[r²SCAN] MgHf₂C in P6₃/mmc: ΔEf = -0.56 eV atom⁻¹
[rMS-RPBEl] Au2SnSb in R-3m: ΔEf = -0.14 eV atom⁻¹
[MACE-MPA-0 (machine-learned potential)] K6B2AsP3 in P1: ΔEf = -0.40 eV atom⁻¹
[SCAN+rVV10] TiPdIn in P6₃/mmc: ΔEf = -0.56 eV atom⁻¹
[RPA@r2SCAN] D022 TaNi₃: ΔEf = -0.33 eV atom⁻¹
[r2SCAN+SOC] Hf₃NbCN₃ in Immm: ΔEf = -1.58 eV atom⁻¹
[rVV10] Al₄Si₄Te₃S in Pm: ΔEf = -0.35 eV atom⁻¹
[SevenNet-0 (machine-learned potential)] Ta₂VCu in P4₂/mmc: ΔEf = 0.15 eV atom⁻¹
[PBEsol+D3(BJ)] Rb₄SeTe in P4/mmm (remark: doubtful: it includes the strain energy of another functional's geometry): ΔEf = -1.02 eV atom⁻¹
[GGA-PBEsol] MgCd₅S₄Te₂ in P1: ΔEf = -0.65 eV atom⁻¹
[r2SCAN+D3(BJ)-ATM] MgCdSnSe₂S in Cm: ΔEf = -0.87 eV atom⁻¹
[GGA-PBEsol] Ta₂VSi₂C₅ in P3m1: ΔEf = 0.02 eV atom⁻¹